reaction AlCl3* → AlCl2* + Cl* on Al-terminated θ-CuAl2(001) precovered with 2.2 hfac per nm², 1.83 nm² cell, hfac: hexafluoroacetylacetonate by RPBE//rev-vdW-DF2 (remark: the layer rearranges into a lower form than its reference; the surface itself rearranges; counts from the reactant's rearranged layer; the search may have missed a lower arrangement of the layer; the reactant is unbound in this method, so this means little) -> forward activation barrier from the adsorbed reactant 0.53 eV
Ag_i in amorphous AlN, net charge 0, mean of the cells by r2SCAN (remark: not checked against measurements; a learned potential made the glass; charge or spin leaves the guest in some cells; may be too low, as a lower state was found; a lower path may be missing) -> effective migration barrier over 10 Å, measured from the lowest site 2.89 eV